Computed values

Q: What does r2SCAN+rVV10 give for ScMo2Co3Ge3(001) surface (space group Imm2, #44) (non-spin-polarized) (remark: may be polar)?
A: The surface energy per unit area is 2.6 J/m².

Task: estimate the r2SCAN meta-GGA result for Fe8Ni12Al3B6 (space group Fm-3m, #225).
Answer: mean atomic volume 10 A^3/atom

Q: What does r2SCAN+rVV10 give for Ru2Pd3Sb5 (space group P-1, #2)?
A: The mean atomic volume is 19 A^3/atom.

Task: estimate the r2SCAN meta-GGA result for Sc2MnB2 (space group P4/mbm, #127).
Answer: volumetric mass density 4.16 g/cm3, E_hull (compound itself excluded from the hull) 134 meV/atom, cohesive energy E_c 5.18 eV atom⁻¹ and N(E_F) 0.38 per eV per atom

Task: estimate the r2SCAN meta-GGA result for YCuO3 (space group Pnma, #62).
Answer: mean atomic volume 11 A^3/atom

Task: estimate the r2SCAN+rVV10 result for ZnCr2ZrSe6 (space group P-3m1, #164) (remark: the magnetic order is undecided).
Answer: magnetic moment 0.6 Bohr magnetons per atom

Task: estimate the r2SCAN+rVV10 result for Ru2AgP3 (space group Cmc21, #36).
Answer: enthalpy of formation -0.5 eV atom⁻¹

Q: What does HSE06 hybrid DFT give for Na5Cd2InZr2O10 (space group C2/m, #12)?
A: The mean atomic volume is 13 A^3/atom.

Task: estimate the r2SCAN meta-GGA result for AgIr2O5 (space group P2/m, #10).
Answer: magnetic moment 0.0 Bohr magnetons per atom

Task: estimate the r2SCAN meta-GGA result for AlTi2N3 (space group P63/mmc).
Answer: magnetic moment 0.0 Bohr magnetons per atom

Task: estimate the DD-RSH-CAM result for MgAlBO4 (space group Pnma).
Answer: calculated bandgap energy 10.6 eV

Task: estimate the r2SCAN meta-GGA result for Al2WO6 (space group P42/mnm, #136).
Answer: volumetric mass density 6.41 g/cm3, E_hull (compound itself excluded from the hull) 11 meV/atom and cohesive energy E_c 6.42 eV atom⁻¹

Q: What does r2SCAN meta-GGA give for HfMnCo2B2 (space group P6/mmm)?
A: The magnetic moment is 0.4 Bohr magnetons per atom.

Q: What does GGA-PBEsol give for ZrNb3Fe8 (space group P3m1, #156)?
A: The volumetric mass density is 8.91 g/cm3, the E_hull (compound itself excluded from the hull) is 17 meV/atom and the N(E_F) is 1.23 per eV per atom.

Q: What does r2SCAN meta-GGA give for ZrFe3Co8Al4(201) surface (space group P4/mmm, #123)?
A: The surface energy per unit area is 2.5 J/m².

Q: What does r2SCAN+U+rVV10 give for Rb7Mn2I11 (space group R3, #146)?
A: The volumetric mass density is 3.78 g/cm3 and the E_hull (compound itself excluded from the hull) is 33 meV/atom.

Q: What does r2SCAN+rVV10 give for Cu2MnHfS4 (space group C2/c, #15)?
A: The magnetic moment is 0.0 Bohr magnetons per atom.

Task: estimate the a fit to the RPA's screening (on r2SCAN's bands) result for zinc-blende magnesium selenide.
Answer: range-separation parameter μ 1.13 Å⁻¹

Task: estimate the r2SCAN+rVV10 result for Cs12Pb12B12Se37 (space group P1, #1).
Answer: enthalpy of formation -0.7 eV atom⁻¹

Task: estimate the r2SCAN+rVV10 result for NiFe2Se3 (space group R-3c).
Answer: magnetic moment 0.0 Bohr magnetons per atom

Task: estimate the r2SCAN meta-GGA result for Ba4Be4Si19 (space group R3c, #161).
Answer: mean atomic volume 20 A^3/atom

Q: What does r2SCAN meta-GGA give for the (10-17) surface of LiO2 (lithium superoxide) (space group R-3m, #166)?
A: The surface energy per unit area is 0.5 J/m².

Task: estimate the r2SCAN+rVV10 result for Au2(O2)F6 (space group C2, #5).
Answer: volumetric mass density 5.87 g/cm3, E_hull (compound itself excluded from the hull) 19 meV/atom and cohesive energy E_c 2.78 eV atom⁻¹

Task: estimate the r2SCAN+rVV10 result for Sc3Hf2Co2Pd4In2Sb3 (space group I-4m2, #119).
Answer: calculated bandgap energy 0.0 eV